Compound & Symmetry & System & Functional & Average volume per atom [Å3/atom] \\
\hline
Ag3Sb3Bi2 & Pm, No. 6 & under an applied pressure of 1.5 GPa & LDA & 23.5 \\